{"compound": "BaCuVTe3", "space_group": "Cmcm", "method": "r2SCAN+rVV10", "EFG Vzz (Ba) [×10²¹ V/m²]": -0.22, "ηQ(Ba)": 0.45, "Ba quadrupolar coupling magnitude [MHz]": 1.26, "highest pure quadrupole resonance frequency of barium [MHz]": 0.653, "EFG Vzz (Cu) [×10²¹ V/m²]": -1.44, "ηQ(Cu)": 0.92}
{"compound": "barium monofluoride (BaF)", "space_group": "R-3m", "method": "DFT-r2SCAN", "EFG Vzz (F) [×10²¹ V/m²]": -0.65, "ηQ(F)": 0.00}
{"compound": "TiCrB4", "space_group": "P6/mmm", "method": "DFT-r2SCAN", "EFG Vzz (Ti) [×10²¹ V/m²]": 2.13, "ηQ(Ti)": 0.00, "Ti quadrupolar coupling magnitude [MHz]": 12.7, "highest pure quadrupole resonance frequency of titanium [MHz]": 2.72, "EFG Vzz (Cr) [×10²¹ V/m²]": 3.18, "ηQ(Cr)": 0.00}
{"compound": "MgV5O10", "space_group": "P1", "method": "r2SCAN+U", "EFG Vzz (Mg) [×10²¹ V/m²]": 2.32, "ηQ(Mg)": 0.52, "Mg quadrupolar coupling magnitude [MHz]": 11.1, "highest pure quadrupole resonance frequency of magnesium [MHz]": 3.19}